We ran transition-state theory on rev-vdW-DF2//r2SCAN+rVV10 on the reaction O-H* + O-Si(SiCl3)Cl2* → (O)2Si(SiCl3)Cl* + HCl (later ligand exchange; following O-H* + Si2Cl6 → O-Si(SiCl3)Cl2* + HCl; the grafted Si is bonded to one O of the surface; SiCl3 = trichlorosilyl) on OH-covered a-SiO2 with 4.1 OH nm⁻² (1.45 nm² cell) (remark: r2SCAN+rVV10 missed its lab check on barriers; may be largely strain; one patch of a glass that a learned potential made) and found that its log10 of the rate constant in s⁻¹ at 100 °C is -9.4, its log10 of the rate constant in s⁻¹ at 200 °C is -4.9, its log10 of the rate constant in s⁻¹ at 300 °C is -2.0 and its log10 of the rate constant in s⁻¹ at 400 °C is 0.0.

When the gas-phase dissociative electron attachment e⁻ + Htriaz → triaz⁻ + H (parent molecule: 1,3-diisopropyltriazene, triaz: the neutral radical of the 1,3-diisopropyltriazenido ligand) is calculated with r2SCAN-D4//ωB97X-D3(BJ) (remark: not checked against measurements), the thermodynamic energy threshold E_thr at 0 K is 1.91 eV.

We ran DFT-HSE06 on a substitutional copper dopant in C in Fd-3m (charge +1, spin 1, about C3v symmetry, nucleus: Cu with 7 C at 1.79 to 2.48 Å, part of the defect and with the most spin) (remark: transition-metal guests' couplings missed their lab check; much of the isotropic part may be the PAW potential's error; the orbital term is left out, and may be large) and found that its smallest-magnitude principal value of the ⁶³Cu hyperfine tensor is 22.5 MHz, its intermediate-magnitude principal value of the ⁶³Cu hyperfine tensor is 22.5 MHz, its ⁶³Cu principal hyperfine coupling constant (largest in magnitude) is -246 MHz and its core-electron part A1c of the ⁶³Cu contact hyperfine coupling is -20.3 MHz.

When TiN in Fm-3m (in compression along [110], other stresses relaxed) is calculated with DFT-r2SCAN (remark: past the first instability in r2SCAN), the strain perpendicular to both the compression axis and [001] at 26% axial shortening is 17.6 %, the strain perpendicular to both the compression axis and [001] at 26.5% axial shortening is 18.4 %, the strain perpendicular to both the compression axis and [001] at 27% axial shortening is 19.6 % and the strain perpendicular to both the compression axis and [001] at 28% axial shortening is 20.9 %.

When the reaction Ge2H6(g) → GeH3* + GeH3* (dissociative adsorption; GeH3 goes to the Si atom and GeH3 to the P atom) at the two atoms of one dimer (bare Si and bare P) on Si(001)-(2×1):H surface, apart from the reacting sites (2.36 nm² cell) is calculated with HSE06-D3(BJ)//r2SCAN+rVV10 with a ωB97M-V cluster correction (remark: r2SCAN+rVV10 missed its lab check on barriers), the activation barrier relative to the adsorbed state is 0.78 eV, the relative energy of the transition state (zero = separated reactants) is 0.21 eV and the overall energy barrier (largest rise from any state to a later one) is 0.78 eV.

When a (1 0 1)-oriented surface of Al3Ta in I4/mmm (outer planes as cut: Al/Al/Al/Ta at depths of 0.0/0.9/1.8/2.6 Å, axes: 3.8 × 3.8 × 8.6 Å) is calculated with r2SCAN+rVV10//rev-vdW-DF2 (remark: not checked against measurements), the workfunction is 4.8 eV. When Al3Ta (phase not stated) is measured, the work function is 3 eV (1500 K, approximate).

We ran harmonic transition-state theory on rev-vdW-DF2 on the surface step N2H4* + F* → NH2NH* + HF* on the (110) face of molybdenum (remark: this method missed its lab check on barriers; a lower minimum lies just before the saddle) and found that its lg(kf/s⁻¹) at 200 °C, site-normalised, unit coverages is 5.3, its lg(kf/s⁻¹) at 300 °C, site-normalised, unit coverages is 6.5 and its lg(kf/s⁻¹) at 400 °C, site-normalised, unit coverages is 7.4.

We ran HSE06-D3(BJ)//r2SCAN+rVV10 on the reaction GeCl4(g) → GeCl3* + Cl* (dissociative adsorption) at two neighbouring rebonded atoms at a step's foot (bare Si and bare Si) on otherwise H-terminated Si(001)-(2×1) with rebonded SB steps (4.73 nm² cell) (remark: r2SCAN+rVV10 missed its lab check on barriers; a lower path may exist) and found that its activation barrier relative to the adsorbed state is 0.09 eV, its relative energy of the transition state (zero = separated reactants) is -0.50 eV, its reverse activation barrier Ea(rev) is 3.12 eV and its overall energy barrier (largest rise from any state to a later one) is 0.09 eV.

We ran ωB97M-V/C-PCM//B3LYP-D4 on the aqueous cleavage of the Si-N bond of Si(NH2)2F-NHSiH3 (a cluster model of silicon nitride) by water (helped by NH4⁺) (3 further explicit waters, etchant at 1 mol/L, associative path) (remark: this method missed its lab check) and found that its G_rel of the 3rd intermediate (adduct, T = 25 °C, zero at isolated reactants) is -18.6 kJ mol⁻¹, its Gibbs free energy of the fourth transition state (H transfer) relative to the separated reactants at 25 °C is -5.9 kJ mol⁻¹, its Gibbs free energy of the fourth intermediate (adduct) relative to the separated reactants at 25 °C is -15.3 kJ mol⁻¹, its Gibbs energy of the fifth transition state relative to the separated reactants (Si-O forms and H transfer, 25 °C) is 9.2 kJ/mol, its G(fifth intermediate, adduct) − G(separated reactants) at 25 °C is -28.1 kJ mol⁻¹ and its Gibbs energy of the sixth transition state relative to the separated reactants (2 H transfers, 25 °C) is -5.4 kJ/mol.

We ran DFT-r2SCAN on Se on O's site in monoclinic HfO2 in P21/c (on the O site with 3 Hf neighbours at a mean 2.08 Å, net spin 1 μB at charge +3 and 0 μB at charge +2) (remark: it has rearranged away from the named sites; one charge is never the lowest (negative U); the host also self-traps holes; such barriers missed their lab check, and real ones can be far lower) and found that its classical hole capture barrier at charge +2 from the configuration coordinate diagram is 0.04 eV and its Eb (Marcus), hole capture, q = +2 is 0.04 eV.

We ran DFT-r2SCAN on an O atom (bonded to 4 In; 2.76 Å from the defect) at an O vacancy (charge 0; the missing O was bonded to 3 In and 1 Zn; nearest metals In at 1.9 Å, In at 2.0 Å, In at 2.4 Å, Zn at 2.7 Å and Ga at 3.6 Å) in amorphous oxide with a metal composition of In:Ga:Zn = 4:1:1 (remark: not checked against measurements; a learned potential made the glass; it may ionize in a larger cell; with the core hole its sign may differ) and found that its initial-state contribution to the O 1s binding energy shift from the average over O atoms in the defect-free film is 0.23 eV and its initial-state O 1s core-level shift (CLS) from the same atom's binding energy in the pristine structure is 0.31 eV.

We ran DFT-r2SCAN on a tellurium substitutional on oxygen in baddeleyite (ZrO2) (on the O site with 4 Zr neighbours at a mean 2.21 Å, net spin 0 μB at charge +4 and 1 μB at charge +3) (remark: it has rearranged away from the named sites; one charge is never the lowest (negative U); such energies were too low in their lab check) and found that its vertical luminescence energy for conduction-band electron capture, initial defect charge +4 is 0.70 eV and its vertical optical ionization energy, electron to the conduction band, initial charge state +3 is 3.35 eV.